compound	space group	method	result
rubidium aluminum fluoride (Rb2AlF5)	#123	DFT (PBE)	V/N 19.1 A^3/atom
potassium sodium cobalt oxide (KNa2CoO4)	#121	DFT (r2SCAN)	magnetic moment per atom 0.00 μB/atom